First-principles data

1. perovskite (SrTiO3)_4 cell with 1 H inserted interstitially and Sc occupying 1 of the Ti positions, relaxed to zero stress, lowest-energy configuration sampled, SG P1: PBEsol (remark: not checked against measurements) lowest Γ-point optical phonon frequency (21-atom cell, no LO-TO splitting) 57 cm-1, highest long-wavelength optical phonon frequency (21-atom cell, no longitudinal-transverse splitting) 2775 cm-1
2. rutile-type TiO2, (101) epi layer, imposed strain = 50% of the fully clamped value on IrO2, sp. gr. P21/c: PBEsol (remark: not checked against measurements) lowest Γ-point optical phonon frequency (24-atom cell, no LO-TO splitting) 17 cm-1, highest long-wavelength optical phonon frequency (24-atom cell, no longitudinal-transverse splitting) 802 cm-1
3. perovskite-type SrTiO3 in which zirconium replaces 4 of the titanium atoms in 8 formula units, one quasi-random cell, stress-free, space group Cc: PBEsol (remark: not checked against measurements) lowest Γ-point optical phonon frequency (40-atom cell, no LO-TO splitting) 34 cm-1, highest long-wavelength optical phonon frequency (40-atom cell, no longitudinal-transverse splitting) 809 cm-1
4. TiO2 anatase, I41/amd phase, (001) film, biaxial strain of +1%: PBEsol (remark: not checked against measurements) lowest Γ-point optical phonon frequency (24-atom cell, no LO-TO splitting) 64 cm-1, highest long-wavelength optical phonon frequency (24-atom cell, no longitudinal-transverse splitting) 788 cm-1
5. perovskite-phase SrTiO3 with In occupying 1 of the Ti sites and F occupying 1 of the O sites in 4 formula units, relaxed to zero stress, lowest-energy configuration sampled, SG P1: PBEsol (remark: not checked against measurements) lowest Γ-point optical phonon frequency (20-atom cell, no LO-TO splitting) 60 cm-1, highest long-wavelength optical phonon frequency (20-atom cell, no longitudinal-transverse splitting) 792 cm-1
6. rutile TiO2 with 2 Al for Ti and 2 interstitial H in 8 formula units, lowest arrangement found, stress-free, space group P1: PBEsol (remark: not checked against measurements) lowest Γ-point optical phonon frequency (26-atom cell, no LO-TO splitting) 100 cm-1, highest long-wavelength optical phonon frequency (26-atom cell, no longitudinal-transverse splitting) 3191 cm-1
7. Be-substituted rocksalt MgO (4 Be_Mg per 16-f.u. cell), single SQS, (111) film under -1% biaxial strain, space group P1: PBEsol (remark: not checked against measurements; for one orientation of the dopants) lowest Γ-point optical phonon frequency (32-atom cell, no LO-TO splitting) 168 cm-1, highest long-wavelength optical phonon frequency (32-atom cell, no longitudinal-transverse splitting) 947 cm-1
8. perovskite-phase CaTiO3 with La occupying 1 of the Ca sites and Ga occupying 1 of the Ti sites in 8 formula units, one quasirandom arrangement, vanishing stress tensor, sp. gr. P1: PBEsol (remark: not checked against measurements) lowest Γ-point optical phonon frequency (40-atom cell, no LO-TO splitting) 79 cm-1, highest long-wavelength optical phonon frequency (40-atom cell, no longitudinal-transverse splitting) 790 cm-1
9. perovskite CaZrO3, (110) film at 0% biaxial strain, space group P-1: PBEsol (remark: not checked against measurements) lowest Γ-point optical phonon frequency (20-atom cell, no LO-TO splitting) 77 cm-1, highest long-wavelength optical phonon frequency (20-atom cell, no longitudinal-transverse splitting) 762 cm-1
10. anatase TiO2 with 1 Sc for Ti and 1 V for Ti in 16 formula units, lowest arrangement found, stress-free, space group P1: PBEsol (remark: not checked against measurements) lowest Γ-point optical phonon frequency (48-atom cell, no LO-TO splitting) 62 cm-1, highest long-wavelength optical phonon frequency (48-atom cell, no longitudinal-transverse splitting) 876 cm-1
11. rutile-phase TiO2 containing 1 Al and 1 V in place of Ti atoms per 8 formula units, relaxed to zero stress, lowest-energy configuration sampled, SG P1: PBEsol (remark: not checked against measurements) lowest Γ-point optical phonon frequency (24-atom cell, no LO-TO splitting) 95 cm-1, highest long-wavelength optical phonon frequency (24-atom cell, no longitudinal-transverse splitting) 834 cm-1
12. rutile-type TiO2 with 1 Zr substituted for Ti per 8 formula units, C2/m phase, (110) film, biaxial strain of 0%: PBEsol (remark: not checked against measurements; for one orientation of the dopants) lowest Γ-point optical phonon frequency (24-atom cell, no LO-TO splitting) 36 cm-1, highest long-wavelength optical phonon frequency (24-atom cell, no longitudinal-transverse splitting) 800 cm-1
13. periodic (111) heterostructure of alternating SrTiO3 and SrZrO3 perovskite layers, layers alternately 2 and 2 cation planes thick, stress-free, Pc space group: PBEsol (remark: not checked against measurements) lowest Γ-point optical phonon frequency (40-atom cell, no LO-TO splitting) 67 cm-1, highest long-wavelength optical phonon frequency (40-atom cell, no longitudinal-transverse splitting) 813 cm-1
14. (Sb, N) co-doped anatase TiO2 (1 Sb_Ti + 1 N_O in 8 f.u.), energetically most favorable arrangement found, stress-free monoclinic cell (Cm): PBEsol (remark: not checked against measurements) lowest Γ-point optical phonon frequency (24-atom cell, no LO-TO splitting) 62 cm-1, highest long-wavelength optical phonon frequency (24-atom cell, no longitudinal-transverse splitting) 895 cm-1
15. KNbO3 with the perovskite structure, R3m structure at its equilibrium lattice parameters: PBEsol (remark: not checked against measurements; one mode may be slightly unstable) lowest Γ-point optical phonon frequency (20-atom cell, no LO-TO splitting) 109 cm-1, highest long-wavelength optical phonon frequency (20-atom cell, no longitudinal-transverse splitting) 888 cm-1
16. La/Sc co-substituted Sr2TiO4 (Ruddlesden-Popper phase, 2 La replacing Sr and 2 Sc replacing Ti in 4 f.u.), lowest arrangement found, stress-free, space group Pc: PBEsol (remark: not checked against measurements) lowest Γ-point optical phonon frequency (28-atom cell, no LO-TO splitting) 74 cm-1, highest long-wavelength optical phonon frequency (28-atom cell, no longitudinal-transverse splitting) 770 cm-1